WMoS2Se2 (C2/m)
functional: SevenNet-l3i5+D3(BJ) (machine-learned potential)
remark: without LO-TO splitting
highest Γ-point phonon frequency: 424 cm-1